Relaxed structures from a DFT study of an N vacancy near the interface of Si3N4 on the polar faces of GaN

They can include metastable forms and reference structures, such as a clean host or a free molecule. Learned potentials proposed many of the starting structures, and made any amorphous part.

A periodic cell (Ga150H42N291Si100, charge +1), relaxed in HSE06:
583
Lattice="11.0371 11.4701 0 -11.9201 11.4701 0 -0.2932 -0.2245 23.9293" pbc="T T T"
H -4.212 10.284 0.02
H 7.232 10.296 0.018
N -1.753 12.697 0.442
N 9.729 12.711 0.432
N 0.041 6.627 0.528
N -0.408 18.099 0.538
N -2.282 4.402 0.67
N -2.733 15.873 0.683
N 3.069 5.791 0.844
N 2.174 8.855 0.83
N -0.933 9.623 0.787
N -7.169 11.088 0.781
N 4.306 11.091 0.773
N -10.204 11.877 0.834
N -4.913 13.426 0.808
N 6.557 13.434 0.806
N 3.4 14.183 0.834
N 0.324 15.035 0.831
N -5.785 16.452 0.765
N 5.7 16.45 0.758
N 1.739 20.317 0.828
N -1.377 21.105 0.783
N -3.167 7.355 0.922
N -6.204 8.075 0.897
N 5.27 8.088 0.891
N 1.248 11.899 0.856
N -8.079 14.18 0.853
N 2.624 17.242 0.88
N -3.611 18.828 0.927
N -4.051 10.396 1.008
N 7.412 10.402 1.003
Ga 8.291 13.981 1.25
Ga -0.444 4.803 1.306
Ga 9.218 10.947 1.317
Ga -2.237 10.965 1.318
Ga -3.164 13.963 1.25
Ga -1.78 19.302 1.35
Ga 0.369 1.521 1.374
Ga 4.782 6.283 1.412
Ga 1.779 7.038 1.361
Ga -1.342 7.827 1.351
Ga 0.844 10.181 1.39
Ga -5.377 11.731 1.447
Ga 6.084 11.744 1.447
Ga -0.033 13.149 1.357
Ga -6.186 14.64 1.415
Ga 5.251 14.644 1.401
Ga -0.964 16.341 1.414
Ga 4.32 17.728 1.417
Ga 1.346 18.489 1.364
Ga 0.412 21.617 1.39
Ga 2.781 4.136 1.54
Ga -3.619 5.562 1.452
Ga -7.549 9.33 1.493
Ga 3.919 9.347 1.493
Ga -8.524 12.356 1.467
Ga 2.936 12.373 1.452
Ga 2.145 15.55 1.464
Ga -4.062 17.031 1.458
Ga -4.471 8.61 1.562
Ga 7.006 8.614 1.562
N -0.472 4.799 3.249
N 0.367 1.739 3.301
N 1.705 7.084 3.339
N -1.363 7.833 3.308
N -2.251 10.931 3.297
N 9.227 10.935 3.29
N -0.082 13.21 3.335
N -3.116 13.971 3.268
N 8.364 13.97 3.258
N -0.949 16.3 3.335
N 1.255 18.557 3.349
N -1.808 19.314 3.31
N 2.586 3.998 3.414
N -3.589 5.544 3.37
N 4.819 6.315 3.378
N -7.562 9.359 3.41
N 3.915 9.362 3.41
N 0.82 10.117 3.361
N -5.379 11.662 3.4
N 6.097 11.664 3.398
N -8.437 12.412 3.407
N 3.039 12.416 3.402
N -6.259 14.728 3.369
N 5.218 14.729 3.362
N 2.132 15.468 3.406
N -4.04 17.018 3.378
N 4.383 17.783 3.385
N 0.38 21.59 3.357
N -4.468 8.607 3.464
N 7.009 8.61 3.463
Ga -2.246 4.264 3.948
Ga 0.809 3.505 3.987
Ga 3.035 5.827 4.005
Ga -0.042 6.582 3.984
Ga -3.12 7.329 4.016
Ga 2.126 8.863 4.021
Ga -0.941 9.639 3.976
Ga -4.013 10.421 4.009
Ga 7.457 10.425 4.009
Ga -10.22 11.906 3.995
Ga 1.245 11.919 3.984
Ga -1.821 12.701 3.993
Ga 9.644 12.704 3.987
Ga -4.894 13.459 3.962
Ga 6.572 13.465 3.954
Ga -7.994 14.184 4.047
Ga 3.464 14.202 4.026
Ga 0.366 14.976 3.998
Ga -2.702 15.734 3.983
Ga -5.808 16.5 4.024
Ga 5.671 16.495 4.017
Ga 2.59 17.271 3.98
Ga -0.488 18.066 4.017
Ga -3.562 18.802 4.02
Ga 1.69 20.322 4.024
Ga -1.384 21.109 3.978
Ga -6.241 8.076 4.06
Ga 5.236 8.086 4.06
Ga -7.12 11.145 4.061
Ga 4.347 11.158 4.057
N -1.376 1.22 5.941
N 0.818 3.502 5.932
N -2.247 4.271 5.904
N -0.059 6.568 5.934
N -0.945 9.639 5.933
N -4.908 13.453 5.93
N 6.574 13.454 5.923
N -2.701 15.741 5.932
N 2.586 17.272 5.944
N -1.387 21.114 5.933
N -5.354 5.028 5.956
N 3.028 5.8 5.95
N -3.129 7.338 5.953
N -6.246 8.091 5.991
N 5.231 8.091 5.99
N -9.343 8.872 5.968
N 2.135 8.868 5.966
N -4.019 10.409 5.959
N 7.46 10.411 5.956
N -7.13 11.154 5.999
N 4.348 11.155 5.997
N -10.228 11.924 5.954
N 1.251 11.923 5.956
N -1.823 12.688 5.955
N -8.011 14.208 5.981
N 3.466 14.209 5.975
N 0.371 14.977 5.952
N -5.801 16.5 5.961
N -0.503 18.049 5.961
N -3.573 18.811 5.958
Ga 0.385 1.727 6.623
Ga -2.709 2.493 6.574
Ga 2.582 4.018 6.603
Ga -0.492 4.782 6.584
Ga -3.584 5.545 6.555
Ga 4.793 6.298 6.608
Ga 1.711 7.081 6.592
Ga -1.368 7.868 6.592
Ga -4.469 8.619 6.578
Ga 7.009 8.622 6.58
Ga -7.578 9.364 6.615
Ga 3.898 9.367 6.613
Ga -10.666 10.143 6.622
Ga 0.813 10.147 6.618
Ga -2.257 10.905 6.611
Ga 9.221 10.907 6.609
Ga -5.353 11.674 6.603
Ga 6.123 11.677 6.599
Ga -8.467 12.427 6.628
Ga 3.008 12.432 6.62
Ga -0.057 13.198 6.622
Ga -3.151 13.958 6.588
Ga -6.236 14.711 6.599
Ga 5.237 14.71 6.59
Ga 2.14 15.49 6.598
Ga -0.936 16.254 6.592
Ga -4.03 17.019 6.567
Ga 4.349 17.764 6.598
Ga 1.276 18.549 6.594
Ga -1.812 19.343 6.603
N -2.715 2.495 8.526
N -0.482 4.785 8.532
N -3.592 5.559 8.492
N -6.686 6.284 8.544
N 4.791 6.285 8.549
N 1.718 7.083 8.531
N -1.365 7.897 8.542
N -4.478 8.623 8.52
N 6.999 8.624 8.521
N -3.159 13.964 8.538
N -6.25 14.704 8.545
N 5.23 14.704 8.539
N -0.926 16.258 8.542
N -4.038 17.032 8.502
N 1.278 18.555 8.534
N 0.392 1.726 8.588
N 2.58 4.015 8.554
N -7.584 9.353 8.552
N 3.895 9.352 8.55
N -10.66 10.145 8.588
N 0.819 10.143 8.587
N -2.262 10.904 8.57
N 9.217 10.907 8.567
N -5.369 11.661 8.562
N 6.11 11.662 8.558
N -8.471 12.432 8.576
N 3.008 12.433 8.574
N -0.05 13.195 8.593
N 2.139 15.486 8.555
N -1.809 19.372 8.55
Ga -2.269 4.297 9.125
Ga -0.052 6.596 9.139
Ga -3.14 7.349 9.117
Ga -6.241 8.077 9.142
Ga 5.237 8.079 9.145
Ga -2.712 15.767 9.131
Ga -0.493 18.068 9.141
Ga -3.584 18.821 9.124
Ga -1.391 1.226 9.191
Ga 0.836 3.512 9.241
Ga -5.346 5.013 9.154
Ga 3.015 5.797 9.202
Ga -9.342 8.855 9.223
Ga 2.135 8.855 9.22
Ga -4.033 10.393 9.192
Ga 7.445 10.395 9.19
Ga -7.155 11.136 9.181
Ga 4.322 11.138 9.176
Ga -1.831 12.694 9.195
Ga -4.924 13.445 9.193
Ga 6.555 13.447 9.185
Ga -8.02 14.217 9.219
Ga 3.459 14.218 9.214
Ga 0.395 14.982 9.24
Ga -5.789 16.484 9.163
Ga 2.575 17.266 9.2
Ga -0.93 9.673 9.281
Ga -10.211 11.908 9.281
Ga 1.268 11.909 9.279
Ga -1.372 21.146 9.285
N -2.276 4.336 11.048
N -3.133 7.373 11.032
N -3.576 18.844 11.037
N -1.414 1.241 11.131
N -5.334 4.98 11.105
N 3.006 5.799 11.146
N -0.059 6.63 11.057
N -6.231 8.041 11.077
N 5.247 8.04 11.08
N -7.197 11.087 11.115
N 4.282 11.086 11.111
N -1.856 12.71 11.134
N -2.72 15.806 11.054
N -5.777 16.449 11.112
N 2.566 17.271 11.145
N -0.501 18.102 11.059
N 0.83 3.526 11.233
N -9.333 8.83 11.178
N 2.146 8.828 11.177
N -4.05 10.391 11.161
N 7.43 10.39 11.158
N -4.927 13.429 11.159
N 6.554 13.429 11.152
N -8.023 14.224 11.172
N 3.457 14.224 11.168
N 0.389 14.996 11.234
N -0.925 9.737 11.314
N -10.203 11.893 11.257
N 1.277 11.892 11.257
N -1.367 21.209 11.316
Ga -2.703 2.562 11.698
Ga -0.517 4.864 11.654
Ga -3.604 5.618 11.714
Ga -6.678 6.245 11.707
Ga 4.799 6.245 11.712
Ga -1.388 7.892 11.733
Ga -4.479 8.581 11.705
Ga 6.998 8.582 11.707
Ga -7.547 9.275 11.749
Ga 3.931 9.276 11.749
Ga -5.444 11.625 11.723
Ga 6.036 11.625 11.716
Ga -3.144 14.031 11.7
Ga -0.957 16.334 11.654
Ga -4.046 17.089 11.718
Ga -1.829 19.363 11.734
Ga 0.354 1.709 11.844
Ga 1.674 7.048 11.818
Ga -0.086 13.179 11.844
Ga -6.253 14.683 11.78
Ga 5.227 14.684 11.773
Ga 1.234 18.519 11.818
Ga 2.606 4.049 11.926
Ga -2.35 10.998 11.863
Ga 9.128 10.999 11.863
Ga -8.431 12.427 11.862
Ga 3.05 12.429 11.858
Ga 2.165 15.52 11.922
Ga -10.55 10.101 12.007
Ga 0.929 10.101 12.005
H 0.216 1.52 13.388
H -8.192 12.579 13.445
H 3.301 12.58 13.442
H -0.226 12.988 13.388
N -2.531 2.947 13.549
N -0.682 5.193 13.587
N -3.394 5.768 13.629
N -6.462 6.089 13.602
N 5.012 6.087 13.608
N -1.488 7.81 13.629
N -4.5 8.27 13.595
N 6.978 8.268 13.597
N -5.817 11.484 13.558
N 5.665 11.48 13.55
N -2.975 14.418 13.551
N -1.124 16.665 13.588
N -3.836 17.238 13.632
N -1.93 19.282 13.631
N 1.394 7.127 13.74
N -7.425 8.671 13.742
N 4.054 8.669 13.743
N 0.952 18.601 13.741
N 2.945 4.27 13.806
N 2.506 15.745 13.8
N -2.898 11.469 13.941
N 8.583 11.468 13.938
N -6.349 14.595 13.88
N 5.133 14.595 13.871
H -0.017 4.531 14.011
N -9.917 9.815 13.961
N 1.563 9.81 13.958
H -0.458 16.003 14.011
Si -2.324 4.568 14.079
H -7.216 9.604 14.125
H 4.262 9.602 14.126
H -5.38 14.85 14.099
H 6.102 14.849 14.091
Si -2.765 16.039 14.079
Si -3.083 7.408 14.15
Si -5.988 7.599 14.194
Si 5.49 7.597 14.197
Si -3.524 18.878 14.151
Si -0.224 6.831 14.264
Si -0.666 18.303 14.265
Si -7.374 16.108 14.368
Si 4.109 16.109 14.36
H 0.449 2.654 14.469
Si 2.378 8.334 14.481
H -2.16 10.975 14.489
H 9.32 10.972 14.487
H 0.013 14.125 14.466
Si 1.936 19.807 14.482
Si -4.521 11.182 14.627
Si 6.959 11.179 14.622
Si -6.313 12.807 14.594
Si 5.165 12.804 14.584
Si -3.081 13.186 14.717
Si 8.397 13.185 14.714
N 0.551 3.396 15.163
N 0.114 14.867 15.16
Si 2.171 3.908 15.277
Si -10.582 10.597 15.257
Si 0.897 10.595 15.253
N -4.66 12.845 15.294
N 6.818 12.843 15.287
Si 1.735 15.381 15.272
N -10.398 12.273 15.519
N 1.082 12.272 15.509
N -2.273 4.323 15.745
N -0.805 10.647 15.676
N -2.713 15.792 15.745
N -1.248 22.117 15.679
N 2.925 14.211 15.848
N -1.379 1.835 15.912
N -5.792 7.647 15.905
N 5.689 7.642 15.908
N -3.017 7.852 15.857
N -4.894 10.175 15.931
N 6.586 10.171 15.926
N -7.265 11.94 15.913
N 4.217 11.935 15.903
N -1.816 13.306 15.91
N -8.561 14.211 15.86
N -3.457 19.322 15.858
N -0.397 6.781 16.014
N -0.837 18.254 16.015
N -7.229 16.298 16.101
N 4.257 16.3 16.091
Si -0.867 3.458 16.177
N -8.678 8.045 16.172
N 2.801 8.038 16.172
Si -1.304 14.93 16.173
Si -0.1 0.803 16.282
Si -0.538 12.274 16.28
Si -8.903 12.649 16.294
Si 2.581 12.649 16.279
H -2.439 5.109 16.356
N 1.941 5.252 16.408
Si -4.447 8.586 16.437
Si 7.032 8.584 16.437
H -2.876 16.579 16.357
N 1.505 16.725 16.405
Si -1.679 7.58 16.896
Si -7.107 7.93 16.9
Si 4.372 7.925 16.902
N -10.194 10.027 16.898
N 1.286 10.024 16.893
Si -6.211 10.866 16.921
Si 5.269 10.864 16.915
Si -2.12 19.049 16.898
Si -7.401 14.809 16.997
Si 4.088 14.81 16.984
H -5.522 13.521 17.077
H 5.966 13.516 17.064
Si 3.432 5.392 17.212
Si 0.484 5.75 17.155
Si 3 16.864 17.205
Si 0.048 17.221 17.155
Si -0.365 10.196 17.295
Si -0.809 21.665 17.297
N -7.237 9.578 17.528
N 4.243 9.575 17.522
N -0.415 4.21 17.621
Si -8.971 9.165 17.601
Si 2.509 9.163 17.595
N -0.854 15.685 17.615
N -6.247 13.824 17.732
N 5.242 13.822 17.718
H -4.672 6.052 17.841
H -5.117 17.52 17.85
N -1.18 8.912 17.934
N -9.341 12.827 17.944
N 2.146 12.826 17.924
N -1.625 20.383 17.937
N -0.147 0.312 18.005
N -0.586 11.781 18.002
N -2.081 6.432 18.092
N 4.052 6.697 18.108
N -2.525 17.9 18.093
N 3.616 18.171 18.102
N 3.483 4.002 18.218
N -4.401 8.769 18.152
N 7.08 8.766 18.152
N -5.086 11.59 18.18
N 6.399 11.588 18.173
N 3.055 15.474 18.205
H -9.908 12.093 18.34
H 1.597 12.086 18.333
N 0.598 6.746 18.589
N 0.158 18.221 18.588
H -3.175 13.613 18.661
H 8.298 13.615 18.685
Si -3.554 5.997 18.797
Si -3.994 17.461 18.8
Si -4.116 10.362 18.876
Si 7.362 10.36 18.875
Si 2.231 14.198 18.937
Si -9.257 14.198 18.96
N -1.829 2.21 19.13
Si -1.422 3.894 19.055
Si 5.456 12.747 19.15
N -2.271 13.679 19.119
Si -1.86 15.361 19.051
Si -6.025 12.746 19.158
N -3.126 4.432 19.343
N 2.108 8.846 19.331
N -9.377 8.856 19.339
N -3.569 15.895 19.344
Si -1.116 0.683 19.415
Si -0.916 6.517 19.377
Si -1.556 12.155 19.415
Si -1.355 17.984 19.375
N -2.506 10.674 19.495
N 8.972 10.674 19.5
Si -1.375 9.3 19.632
Si -1.819 20.767 19.635
Si -4.987 8.129 19.715
Si 6.499 8.123 19.715
Si 4.27 6.279 19.827
Si 3.827 17.75 19.822
Si 1.599 7.268 19.931
Si 1.157 18.741 19.937
N 1.303 3.032 20.015
N -6.957 11.411 19.963
N 4.537 11.399 19.954
N 0.861 14.502 19.967
N -0.551 4.981 20.085
N -8.12 13.769 20.147
N 3.375 13.758 20.117
N -0.992 16.449 20.078
N -3.99 6.865 20.246
N -6.501 16.375 20.193
N 4.978 16.375 20.178
N 2.555 5.863 20.281
N -1.59 7.778 20.317
N -6.592 7.93 20.271
N 4.893 7.924 20.271
N -4.849 9.759 20.314
N 6.638 9.751 20.315
N 2.117 17.336 20.27
N -4.426 18.329 20.251
N -2.027 19.244 20.319
Si -4.38 4.051 20.43
N -5.533 13.95 20.373
N 5.953 13.952 20.362
Si -4.815 15.515 20.439
N -9.802 11.806 20.549
N 1.697 11.789 20.502
Si 1.121 4.666 20.625
N -0.029 9.89 20.581
Si -9.771 10.072 20.583
Si 1.716 10.064 20.57
Si 0.684 16.13 20.609
N -0.477 21.365 20.586
Si -6.704 9.745 20.8
Si 4.779 9.738 20.797
Si -8.161 12.206 20.816
Si 3.331 12.199 20.797
Si -7.03 14.835 20.768
Si 4.45 14.833 20.755
Si 0.69 13.071 21.049
N -0.502 0.937 21.148
Si 1.109 1.617 21.101
H -0.386 10.703 21.098
N -0.93 12.406 21.134
H -0.839 22.17 21.107
Si -2.8 7.383 21.463
N 0.689 7.372 21.544
H 0.146 8.234 21.489
Si -3.231 18.841 21.468
H -0.3 19.691 21.5
N 0.25 18.835 21.551
N -8.345 9.898 21.672
N 3.138 9.885 21.666
Si -4.223 10.101 21.91
Si 7.256 10.084 21.912
N -3.552 11.753 22.149
N -4.13 4.312 22.169
N 7.919 11.746 22.166
N -4.56 15.77 22.178
N 0.758 4.843 22.338
N -3.291 8.748 22.321
N 8.197 8.739 22.326
N 0.331 16.299 22.32
N -1.946 6.037 22.361
N 5.529 10.141 22.4
N -5.954 10.161 22.399
N -7.415 15.107 22.429
N 4.07 15.101 22.413
N -2.378 17.495 22.363
Si -1.685 1.256 22.479
N -1.39 3.035 22.509
H -4.353 12.3 22.481
H 7.116 12.286 22.503
N -7.876 12.416 22.497
N 3.632 12.406 22.472
Si -2.111 12.725 22.499
N 1.233 13.769 22.536
N -1.799 14.5 22.525
N 1.612 2.325 22.631
H -6.009 6.12 22.566
H 5.486 6.121 22.576
Si -0.18 6.254 22.632
Si -0.611 17.702 22.639
Si -2.533 4.411 22.827
Si -2.95 15.863 22.837
Si -6.133 16.192 22.939
Si 5.333 16.194 22.936
Si -7.432 10.832 22.958
Si 4.051 10.826 22.95
Si 2.983 13.872 23.041
Si -0.062 14.821 23.039
Si 0.3 3.4 23.09
Si -8.511 13.889 23.057
H 1.937 8.637 23.739
H -1.299 9.386 23.697
H 1.501 20.092 23.738
H -1.742 20.858 23.694
H -3.512 7.295 23.844
H -6.457 7.902 23.809
H 5.019 7.923 23.803
H -3.953 18.761 23.847
